Task: estimate the vdW-DF3-opt1 result for a (010)-oriented surface of orthorhombic CoNi2Si5V [#44] (7.6 Å film) (remark: doubtful: it includes the strain energy of another functional's geometry).
Answer: surface energy 1.88 J/m²